At the PBEsol level, H$_{4}$MnP$_{3}$NS$_{6}$ (space group #146) shows a bulk modulus K of 23 GPa.
At the PBEsol level, Bi$_{4}$Sc$_{5}$S (space group #139) (using the Sc$_{5}$Sb$_{4}$S cell parameters) shows a bulk modulus K of 87 GPa.
At the PBEsol level, YCuSTe (space group P21/c) shows a bulk modulus K of 74 GPa.
At the PET-OMat-S (machine-learned potential) level, In$_{2}$ZnMg$_{3}$P$_{2}$N$_{8}$ (space group #1) shows a bulk modulus K of 142 GPa.